{"formula": "Zr5TaSi4", "sg": "P4/m", "xc": "DFT-r2SCAN", "formation energy [eV/atom]": -0.90}
{"formula": "LiFe6Ga6", "sg": "Immm", "xc": "DFT-r2SCAN", "formation energy [eV/atom]": -0.18}